CO adsorbate on Ni(111) by RPBE//rev-vdW-DF2 (remark: the same calculation in rev-vdW-DF2 missed its lab check on binding energies) => harmonic Gibbs free energy of adsorption at 10 Pa and 200 °C -0.30 eV, harmonic Gibbs free energy of adsorption at 10 Pa and 300 °C -0.07 eV, harmonic Gibbs free energy of adsorption at 10 Pa and 400 °C 0.17 eV
SiI4 adsorbed on the Si-terminated (10-11) surface of hexagonal MoSi2 by optB88-vdW//rev-vdW-DF2 (remark: the same calculation in rev-vdW-DF2 missed its lab check on binding energies) => harmonic Gibbs free energy of adsorption at 10 Pa and 200 °C 0.46 eV, harmonic Gibbs free energy of adsorption at 10 Pa and 300 °C 0.72 eV, harmonic Gibbs free energy of adsorption at 10 Pa and 400 °C 0.99 eV
Ni(acac)2 adsorbed on Al/Ni-terminated NiAl(110), acac: acetylacetonate by optB88-vdW//rev-vdW-DF2 (remark: the same calculation in rev-vdW-DF2 missed its lab check on binding energies) => harmonic Gibbs free energy of adsorption at 10 Pa and 200 °C -0.69 eV, harmonic Gibbs free energy of adsorption at 10 Pa and 300 °C -0.41 eV, harmonic Gibbs free energy of adsorption at 10 Pa and 400 °C -0.13 eV
Al(Me-amd)(CH3)2 on the Al/Sc-terminated Al3Sc(111) surface, Me-amd: N,N'-dimethylacetamidinate by rev-vdW-DF2 (remark: this method missed its lab check on binding energies) => harmonic Gibbs free energy of adsorption at 10 Pa and 200 °C 0.36 eV, harmonic Gibbs free energy of adsorption at 10 Pa and 300 °C 0.69 eV, harmonic Gibbs free energy of adsorption at 10 Pa and 400 °C 1.03 eV